MoPt6Zn (P4/mmm) by DFT-r2SCAN -> Zn quadrupolar coupling magnitude 2.79 MHz, highest nuclear quadrupole resonance frequency of zinc 0.837 MHz